Crystal  Symmetry  System  Method  Result
rhombohedral SnGe₃Se₂Te₂  R3m  under uniaxial strain of -2.25% in the [11̄00] direction  LDA  computed minimum direct energy gap 0.490 eV
triclinic C₄H₆N₄O₃S₂  P1̄  -  r2SCAN+D4  m_h* (harmonic average over directions) 6.143 m0